Crystal  Space group  Case  Functional  N(E) within ~0.4 eV of EF [states/eV per atom]
LaN4Ta2  Cmcm, no. 63  Y at the La position (YLa), 1/6 substitution  DFT-HSE06  0.134